Formula & Symmetry & Case & Functional & Remark & Result \\
\hline
HfO2 & Pca21 & N on O's site next to Sr on Hf's site, charge 0, spin 1/2, on the O site with 3 Hf at a mean 2.10 Å, about C1 symmetry, nucleus: O with 3 Hf at 2.06 to 2.15 Å, 2.65 Å from the atom with the most spin & r2SCAN on HSE06 geometries & the electron may be partly the host's own & quadrupole coupling eQVzz/h of ¹⁷O 2.30 MHz; net spin on the atom (in its Voronoi cell) 0.035 electrons \\
EtOH adsorbed on fluorinated α-Al2O3(1-102), with 8.2 terminal F and 8.2 bridging F per nm² & - & molecularly adsorbed at 0.82 per nm² & r2SCAN+rVV10 & the surface is metastable, as it has a lower form; a bond of the surface opens & deformation energy of the surface 1.03 eV; deformation energy of the adsorbate 0.12 eV; interaction energy of the deformed adsorbate and surface -3.50 eV; nonlocal dispersion term of the adsorption energy -0.21 eV \\
rearranged form of bare monoclinic ZrO2(001), after replacing 0.9 O per nm² by S & - & reaction O(surface) + H2S(g) → S(surface) + H2O(g), 1.07 nm² surface cell & rev-vdW-DF2//r2SCAN+rVV10 & not checked against measurements & mean reaction energy (from zero up to this coverage) -0.26 eV \\
O3 on β-Si3N4(0001) with 6.0 H atoms bonded to surface Si and 6.0 NH groups per nm² & - & molecularly adsorbed at 0.67 per nm² & rev-vdW-DF2//r2SCAN+rVV10 & not checked against measurements; the gap nearly closes, so it's sensitive to the cell and method; at best metastable, as a reacted form is lower in r2SCAN+rVV10 & adsorption energy (negative if bound) -0.54 eV \\
P substituting for Si at the coincidence interface of tetragonal WSi2(110) with Ta-terminated WC-type TaN(0001) & - & one solute per 0.71 nm² of interface, lattice-matched at 4:9 surface cells with a 0.2° twist, mismatch strain of 3.1% and 2.3% taken up by TaN & GGA-PBEsol & the same calculation in r2SCAN missed its lab check; an idealized interface, with no sites tried inside the TaN; the conductor would break within itself first & Rice-Wang change in the work of separation per solute atom (negative if embrittling) (solute on the WSi2 fracture surface) -0.01 eV \\
Hf-substituted ZnO (P63mc, Zn-site dopant fraction 6.25%, dopant concentration 2.6×10²¹ cm⁻³) & - & periodic dopant array, charge state q = 0, cell fixed to the undoped r2SCAN lattice, local symmetry 3m, no SOC & LAK on r2SCAN geometries & not checked against measurements; another form is close in energy, and other methods may prefer it & band velocity relative to the undoped band's (corrected for the array's band folding, at the Fermi surface) 0.91; spectral weight kept by the unfolded band (at the Fermi surface) 76 %; share of the band on Hf (at the Fermi surface) 4.0 %; share of the band on the replaced atom before doping (at the Fermi surface) 2.6 % \\
third transition state in the aqueous cleavage of the Ta-N bond of TaO(OH)2-NHTaO(OH)2 (a cluster model of the oxidised surface of a nitride of Ta) by HO2⁻ (keeping its O-O bond) & - & 3 further explicit waters, etchant at 1 mol/L, a path on which the metal first binds the new group; at this point: H transfer & B3LYP-D4/C-PCM & - & Ta-N distance (bond to the leaving group) 2.245 Å; magnitude of the imaginary frequency 152 cm-1 \\
Si0.5Ge0.5(001)/SiO2 interface with Si0.5Ge0.5 pseudomorphically strained to Si & - & Si dangling bond (backed by two Si and one Ge, a centre of the Pb family) near the interface, 0.9 Å into the Si0.5Ge0.5 from interface 1, total charge 0, reaction: Si• + HF → Si-F + H & r²SCAN & one path at one site in one model; the released atom ends up bonded, not free; an end point may not be fully relaxed; more than one step, with one saddle converged; not checked against measurements & energy of the transition state relative to the neutral dangling bond alone and HF in the gas 1.00 eV \\